Simulation summary

With r2SCAN+rVV10, we obtain for Li2CrO2 in Immm a volume of 9.9 Å³ per atom.

With r²SCAN, we obtain for B3 Mo1 Sc1 in Cmcm, orthorhombic a bulk modulus of 249 GPa.